According to DFT-r2SCAN, SrLaRh2In4 [Amm2] has an electrons per atom (filled shells, La 5d) of 2.1, a band centre from the Fermi level (filled shells, La 5d) of -2.59 eV, an electrons per atom (filled shells, La 4f) of 0.2, a band centre from the Fermi level (filled shells, La 4f) of -1.69 eV, an electrons per atom (filled shells, Rh 4d) of 8.5 and a band centre from the Fermi level (filled shells, Rh 4d) of -2.20 eV.

According to DFT-r2SCAN, CaTa2F11 [Ibam] has a quadrupole coupling size (Ta) of 1531 MHz and a highest NQR line (Ta) of 316 MHz.